AgGeSeS2 (C2/m, monoclinic), biaxially strained by -1.5% in the (001) plane / rVV10 / wavenumber of the lowest-lying optical phonon at the Brillouin zone centre (negative if imaginary): 25.99 cm^-1